Compound & Space group & Case & Method & Remark & Result \\
\hline
W at the Σ5 (210)[001] symmetric tilt grain boundary in fcc Ir & - & most stable site, one solute atom per 0.83 nm² & r2SCAN & - & nearest Ir neighbor distance of the W solute 2.59 angstrom; Bader partial charge of the W impurity atom 1.37 e; atomic volume of the W solute (Voronoi) 14.2 Å3 \\
gas-phase dissociative ionization e⁻ + Si(OH)2(OMe)2 → Si(OH)2(OMe)⁺ + OCH3 + 2 e⁻ & - & - & ωB97M-V//ωB97X-D3(BJ) & not checked against measurements & thermochemical threshold at 0 K 11.69 eV \\
zinc blende GaP & F$\bar{4}$3m & $\mathrm{V_{P}}$ defect, in its lowest form at each charge & DD-r2SCAN & not checked against measurements & charge-state +1 relaxation volume, Fermi level pinned to the valence band edge -6.3 Å3; relaxation volume of the defect with charge +1, electron chemical potential at the CBM -9.1 Å3; lower bound over defect orientations of the formation energy change per unit tensile biaxial strain in the (001) plane, charge +1, Fermi level at VBM 30 meV/%; maximum dE_f/dε over defect orientations for biaxial tensile strain in the (001) plane, q = +1, E$_F$ at the VBM 62 meV/%; strain derivative of the defect formation energy for uniaxial stress along [110] (tensile strain positive), charge state +1, E$_F$ at the VBM, minimum over defect orientations -5 meV/%; maximum strain derivative of the defect formation energy over orientations, uniaxial tension along [110], charge state +1, Fermi level at the VBM 65 meV/% \\
amorphous Zr2Al2O7 & - & one He atom, at one cell's bottleneck, in a ring of 2 Al, 2 Zr and 4 O atoms, centred 1.34 Å from the nearest atom of the undisturbed glass, closest contact He to Al 1.83 Å, at the transition state & r2SCAN+rVV10 & a learned potential made the glass; bonds of the glass change & q$_{Bader}$(He) -0.06 e; max. glass-atom displacement 0.85 angstrom; strain energy stored in the glass 0.52 eV; strain energy not recovered on removing the gas 0.15 eV \\
aminated monoclinic HfO2(001), with 3.8 bridging NH2 and 3.8 bridging OH per nm², after adsorbing 3.8 HCl per nm² & - & reaction HCl(g) → HCl(surface, split or whole), 1.05 nm² cell & rev-vdW-DF2//r2SCAN+rVV10 & not checked against measurements; a rebuilt layer, which a real surface needn't reach; the starting surface has a lower form & mean differential reaction energy over the range from zero to this coverage -1.68 eV; avg. reaction energy, initial coverage 1.9 nm⁻², final coverage as stated -1.48 eV \\
In-Ga-Zn oxide (amorphous, 1:3:2 metal atomic ratio) & - & O atom (neighbours Zn at 1.90 Å (which has 3 O), Ga at 2.02 Å (5 O), Ga at 2.13 Å (5 O), In at 2.19 Å (6 O); 3.63 Å from the defect) at interstitial H (charge -1; as H on metal; nearest metals Ga at 1.6 Å, Ga at 2.4 Å, Zn at 2.4 Å, Ga at 2.8 Å and Zn at 2.9 Å) & HSE06 ΔSCF on r2SCAN geometries & not checked against measurements; a learned potential made the glass; usually not the lowest form at this charge; includes a lasting rearrangement of the glass; without the cell's charged background, about 0.2 eV higher per unit of positive charge & O 1s core-level binding energy shift relative to the O average in the defect-free film 0.05 eV \\
bare (110) face of tungsten & - & MoCl5 adsorbed on a full inhibitor layer of 1-hexene (bound by BuCHCH2 → C6H11* + ½ H2; 3.4 per nm²), 1.48 nm² cell & r2SCAN+rVV10 & it binds more strongly between the inhibitors; the adsorbed precursor is ionized, so this holds only at about one per cell & minimum interatomic distance between Cl of the adsorbed molecule and H of the inhibitor layer 2.48 angstrom; precursor Mo height relative to the top of the undisturbed layer (highest heavy atom) 0.1 angstrom; net Bader charge of the adsorbed molecule -0.87 e \\
gas-phase dissociation VEtCl3 → VEtCl2 + Cl & - & - & PBE0-D3(BJ)//ωB97X-D3(BJ) & not checked against measurements & BDE(0 K) 3.33 eV \\